* orthorhombic Sc2AgSe (space group Cmcm), compare: mixture: BEEF-vdW against the same mixture relaxed again E(compound) − E(competing-phase mixture) in BEEF-vdW 53 meV per atom
* MgHgTe2 (space group I-42d), neutral Hg vacancy: r²SCAN M_tot(with vacancy) − M_tot(pristine) 0.00 Bohr magnetons